First-principles data

Compound  Space group  Case  Method  Remark  Result
biaxially strained H-covered Si(001)-(2×1), ε = −3.0%  -  reaction C (second layer) + Si (top layer) → C (top layer) + Si (second layer) (direct exchange between the top two layers; the two bonded atoms swap places directly, with no adatom or vacancy to help), 2.22 nm² surface cell  transition-state theory on HSE06-D3(BJ)//r²SCAN+rVV10  not checked against measurements  base-10 logarithm of the barrier-crossing rate constant in s⁻¹ at 400 °C -10.7; base-10 logarithm of the barrier-crossing rate constant in s⁻¹ at 600 °C -5.0; base-10 logarithm of the barrier-crossing rate constant in s⁻¹ at 800 °C -1.5; base-10 logarithm of the barrier-crossing rate constant in s⁻¹ at 1000 °C 0.9
amorphous SiO2 with 4.1 OH per nm², carrying the product of O-H* + Mo(NMe2)4 → O-Mo(NMe2)3* + HNMe2  -  H2 adsorbed, 1.45 nm² cell, gas at 10 Pa  transition-state theory on optB88-vdW//r²SCAN+rVV10  not checked against measurements; one patch of a glass that a learned potential made; the adsorbed molecule has a nearly broken bond; the slab has a lower form  log10 θeq of the intact molecule at 250 °C, neglecting reactions -10.8
monoclinic HfO2  P21/c  F on O's site next to a vacancy of O, charge -2, spin 1/2, on the O site with 4 Hf at a mean 2.20 Å and the O site with 3 Hf at a mean 2.08 Å, about C1 symmetry, nucleus: O with 4 Hf at 2.08 to 2.26 Å, 2.13 Å from the atom with the most spin  r²SCAN on HSE06 geometries  -  ¹⁷O quadrupole coupling constant -0.98 MHz; integrated spin magnetization in the atom's Voronoi volume 0.071 electrons
O₃(ads) on a-InGaZnO₄, OH site density 6.9 /nm²  -  0.86 intact molecules per nm²  r²SCAN+rVV10  not checked against measurements; one small patch, and a learned potential made the glass; the surface is metastable, as it has a lower form; a bond of the surface opens  energy of adsorption, negative when adsorption is favorable -0.85 eV
uncovered (110) face of molybdenum  -  C atom (bonded to 3 H and Hf, and to 2 Mo of the surface) of intact adsorbed HfCp2Me2, at a coverage of 0.89/nm²  r²SCAN ΔSCF on r²SCAN+rVV10 geometries  not checked against measurements; partly dissociated, with a bond stretched by over 18%; at best metastable, as a reacted form is lower  core-level C 1s binding-energy shift (relative to C bonded to 3 H and Hf in gaseous HfCp2Me2, after adding the adsorbate-free surface's work function) 0.73 eV; initial-state part of the C 1s shift (relative to C bonded to 3 H and Hf in gaseous HfCp2Me2, after adding the adsorbate-free surface's work function) 3.42 eV; final-state (screening) part of the C 1s shift (relative to C bonded to 3 H and Hf in gaseous HfCp2Me2, after adding the adsorbate-free surface's work function) -2.69 eV
Si(100)-(2×1) with the dangling bond of every dimer atom saturated by one H  -  N atom (in C6H19AlN3; bonded to 2 C and Al; one of 2 alike) of reacted Al(NMe2)3 (turned into C6H19AlN3 (with H from the slab, on Si)), at a coverage of 0.85/nm²  PBEsol ΔSCF on r²SCAN+rVV10 geometries  not checked against measurements; other products may be lower  N 1s core-electron binding energy shift (ΔCEBE) from N bonded to 2 C and Al in an isolated Al(NMe2)3 molecule -1.11 eV
second transition state in the aqueous cleavage of the Si-O bond of Si(OSi(OH)3)(OH)2-OSi(OH)3 (a cluster model of SiO2) by HF2⁻  -  3 further explicit waters, etchant at 1 mol/L, associative path; at this point: H transfer  B3LYP-D4/C-PCM  -  d(Si–O) for the bond to the leaving group 1.871 Å; absolute value of the imaginary frequency 165 1/cm
iridium monosilicide  Pnma  chemical (antisite) disorder, degree of long-range order η = 0.50, 1 for perfect order, 0 for a random alloy  r²SCAN on PBEsol geometries  the lattice partly rebuilt itself on relaxing; a cell changed shape, which a film might not allow; not fully relaxed  approximate Si share of the projected DOS at the Fermi level 11 %; approximate Ir share of the projected DOS at the Fermi level 89 %
β-gallium oxide  C2/m  Ir_{Ga}, 4i Wyckoff site, 6 O neighbours, mean distance 2.00 Å  r²SCAN with HSE06 band edges  a further charge may be stable  maximum stable charge state 2 e; lowest stable defect charge state 0.00 e
isolated neutral C–N diatomic system  -  lowest electronic state found, head-on collision, vs. center-of-mass energy  scalar-relativistic MP2  not checked against measurements  turning-point distance for a collision energy of 1 eV 0.879 Å; turning-point distance for a collision energy of 3 eV 0.857 Å; turning-point distance for a collision energy of 10 eV 0.800 Å; turning-point distance for a collision energy of 30 eV 0.701 Å; turning-point distance for a collision energy of 100 eV 0.542 Å; turning-point distance for a collision energy of 300 eV 0.3576 Å
GaN(0001) with every outermost Ga singly capped (OH:H₂O = 3:1), following OH → F ligand exchange at 5.7 nm⁻²  -  removal of one surface atom as GaF3(g), 1.05 nm² surface cell  r²SCAN+rVV10  not checked against measurements; an upper bound; the polar slab has an unscreened field; the starting surface has a lower form  removal energy of the most easily removed site found, with surface species providing any ligands 7.05 eV
substitutional H at the O site in an amorphous Al₂O₃ stack between TiN(001) electrodes with 5.2 extra O/nm²  -  1.8 Å from the outermost electrode layer at interface 1, site with 2 Al + 1 Ti nearest neighbours, areal density 8.6×10¹³ cm⁻²  HSE  one site in one model; only its sign was checked against measurements  change in electron barrier height, ΔΦB,n (positive = higher EWF) -0.14 eV